Computed values

HISS gives V_O–Cl complex near the a-HfO2/a-In2O3 interface (within non-crystalline HfO2, 2.0 Å from interface no. 1) (remark: one site in one model; shallow levels aren't counted; includes a wider rearrangement of the stack) a stable charge with the Fermi level at the VBM of amorphous In2O3 of 3 e and a stable charge with the Fermi level at the CBM of amorphous In2O3 of 1 e.